Computed values

Formula  Symmetry  System  Functional  Remark  Result
SrLaSi4  I-4m2  Ba substituting for Sr, 1 in 9  PBEsol  -  DOS near E$_{F}$ (about ±0.4 eV) 0.365 states/eV per atom
ordered CaGa$_{0.5}$Al$_{0.5}$  Cmcm, no. 63  Pb replacing Ga (Pb$_{\mathrm{Ga}}$), 1 of 8 replaced  r²SCAN+SOC  -  DOS near E$_{F}$ (about ±0.4 eV) 0.558 states/eV per atom
AuSnSb2  I-42d  -  LDA  -  DOS near E$_{F}$ (about ±0.4 eV) 0.443 states/eV per atom
CePd2Zn3  P6/mmm  substitutional silver on the zinc site (Ag_Zn), 1 out of 18  PBEsol  -  DOS near E$_{F}$ (about ±0.4 eV) 1.833 states/eV per atom; spin polarization ratio near the Fermi energy 43.09 %; total magnetization of the cell 4.856 μ_B; maximum local spin moment 0.640 μ_B
WMn2Si  Fm-3m  Nb substituting for W, 1 in 8  PBEsol  -  DOS near E$_{F}$ (about ±0.4 eV) 0.583 states/eV per atom
NbCo$_{4}$Al  F-43m, no. 216  Ge replacing Al (Ge$_{\mathrm{Al}}$), 1 of 4 replaced  HSE12s  -  DOS near E$_{F}$ (about ±0.4 eV) 0.173 states/eV per atom; spin polarization ratio near the Fermi energy -3.05 %; total magnetization of the cell 23.46 μ_B; maximum local spin moment 2.237 μ_B
K$_{2}$HfTaO$_{6}$  Fm-3m, no. 225  Ca replacing K (Ca$_{\mathrm{K}}$), 1 of 8 replaced  TM  -  DOS near E$_{F}$ (about ±0.4 eV) 0.406 states/eV per atom
SrCaCu$_{2}$P$_{2}$  P-3m1, no. 164  -  AM05  doubtful: the average over energy may be far from the value at the Fermi level itself, and can even change the other way  DOS near E$_{F}$ (about ±0.4 eV) 0.179 states/eV per atom